Calculated properties

compound	space group	system	functional	result	expt.
P2Se3	P21/c	-	r²SCAN+rVV10	shear modulus 12 GPa; Young's modulus 31 GPa	-
Be2GeSiN4	#121	temperature: 300	Boltzmann equation in r²SCAN	mean lattice thermal conductivity at 300 K by the Boltzmann equation in r2SCAN 100.94 W/(m K); lattice thermal conductivity in r2SCAN at 300 K in the worst direction 82.0 W/(m K); ratio of the best direction's lattice thermal conductivity to the worst's at 300 K by the Boltzmann equation in r2SCAN 1.35; mean width of the phonons, as a share of their frequency, at 300 K by the Boltzmann equation in r2SCAN 0.19 %; share of the lattice thermal conductivity that is tunnelling between modes at 300 K by the Boltzmann equation in r2SCAN 0.13 %	-
LaCu2O4	#46	-	r²SCAN+U	formation energy -1.83 eV/atom	-
CaZn2Ga2P4	#166	-	DFT (r2SCAN)	calculated band gap 0.34 eV	-
Ba4Pb3Ti4Nb4O24	#215	-	Meep, on r²SCAN	wire-grid extinction ratio at 248 nm 51.6 dB; wire-grid transmittance at 248 nm 41 %	-
Cu6SnO8	#225	-	r²SCAN+U	density 5.41 g/cm³; energy above competing phases 57 meV/atom	-
K4(O2)F2	C2/m	-	the Bethe-Salpeter equation for an X-ray absorption spectrum (on r²SCAN's bands)	cross-section at the first peak of the O K edge by the Bethe-Salpeter equation 4.96 Mb	-
orthorhombic YNiO3 perovskite	-	double counting: following, bands: r2scan, kelvin: 600, wavelength: 5000	r²SCAN+DMFT at 600 K with no U on the anions, paramagnetic, from the conductivity under 0.5 eV	plasma energy of the conductivity under 0.5 eV by DMFT 2.49 eV	-
2H-CuAlO2	#194	temperature: 300, grain: 20	r²SCAN+U	lattice thermal conductivity along c at 300 K by the Boltzmann equation in r2SCAN+U 81.46 W/(m K)	CuAlO2 (delafossite, R-3m): thermal conductivity = 3.5 W/(m K) (298 K)
Be2BCON3 (001)	#1	-	r²SCAN+rVV10	surface energy 0.20 J/m2	-
CaBi2	#63	-	r²SCAN, from the optical spectrum	plasma energy of the free electrons 5.06 eV	-
Cu3BO3	#167	-	DFT (r2SCAN)	formation energy -1.16 eV/atom	-
β-MnO2	-	gap: G0W0, wavelength: 365, period: 100, width: 30, height: 150	r²SCAN+U with the gap of VASP's G0W0@r²SCAN, with independent particles	film's refractive index n at 365 nm 3.68; film's extinction coefficient k at 365 nm 1.79	-
Sn3TaO8	#71	-	DFT (r2SCAN)	volume 12.2 Å³/atom	-
ThAu2Sn	#194	-	Meep, on r²SCAN	contrast of the mask's dense lines 93.8 %; mask's difference in best focus between two pitches 8.0 nm	-
MgRhBi	#139	-	r²SCAN+rVV10	shear modulus 34 GPa; Young's modulus 89 GPa	-